Computed values

Calculations on the chromium hafnium selenide CrHf3Se6 (R-3) with DFT (r2SCAN) yield a 11 component of the elastic stiffness tensor in Voigt notation of 122 GPa, a 12 component of the elastic stiffness tensor in Voigt notation of 27.9 GPa, a 13 component of the elastic stiffness tensor in Voigt notation of 19.8 GPa, a 33 component of the elastic stiffness tensor in Voigt notation of 70.1 GPa, a 44 component of the elastic stiffness tensor in Voigt notation of 27.3 GPa and a 14 component of the elastic stiffness tensor in Voigt notation of -0.4 GPa.
Calculations on Cs2Pa(BO3)2 (R-3m) with DFT (r2SCAN) yield an energy above the convex hull of 8 meV per atom, an energy of cohesion of 6.18 eV/atom, a density ρ of 5.44 g/cm^3 and a spin-orbit-corrected formation energy per atom of -2.804 eV/atom.
With DFT (r2SCAN), we obtain for the Hf-Zr-Ni compound Hf3ZrNi2 (Cmcm) an average Hf Bader charge of 0.76 e, an average Zr Bader charge of 0.78 e and an average Ni Bader charge of -1.53 e.
Calculations on the chromium thorium nitride CrTh2N3 (Immm) with DFT (r2SCAN) yield a 44 component of the elastic stiffness tensor in Voigt notation of 134 GPa, a 55 component of the elastic stiffness tensor in Voigt notation of 105 GPa and a 66 component of the elastic stiffness tensor in Voigt notation of 91.7 GPa.